PBEsol run on HfNb (C2/m) finished: average distance from the Nb site to its first coordination shell = 3.005 Å
PBEsol run on Nb2TaCo3 (Cm) finished: average distance from the Nb site to its first coordination shell = 2.702 Å
PBE+D3(BJ) run on diniobium pentoxide (Nb2O5) (P21/m) finished: average distance from the Nb site to its first coordination shell = 1.873 Å
PBEsol run on Nb3Si5C4Ge4 (Pm) finished: average distance from the Nb site to its first coordination shell = 2.218 Å
PBEsol run on GeNb3C3Sn (Pm) finished: average distance from the Nb site to its first coordination shell = 2.060 Å